First-principles data

Calculations on As substituting for Ge (site 1 of 13) in SnGe13C2 (Cm) (1 in 39) with r2SCAN yield an energy of substitution of 0.7 eV.
Calculations on P_B in molybdenum triboride (No. 166) (sublattice concentration 1/24) with TM (remark: doubtful: it includes the strain energy of another functional's geometry) yield an energy of substitution of 1.8 eV.
Calculations on S_Te in Ni2AgTe3 (No. 164) (sublattice concentration 1/18) with HSE06 (remark: doubtful: it includes the strain energy of another functional's geometry) yield an energy of substitution of -0.2 eV.
With PBEsol, we obtain for Si_In in chalcopyrite copper indium telluride (sublattice concentration 1/8) an energy of substitution of 1.5 eV.